Calculations on BaZn2AgGa (space group I4mm) with DFT (PBEsol) yield an incompressibility of 55 GPa.
With DFT (PBEsol), we obtain for Na$_{2}$AgAuS$_{2}$ (space group P-6m2, hexagonal) (remark: without LO-TO splitting) a highest phonon wavenumber at q = 0 (without LO–TO splitting) of 229 1/cm.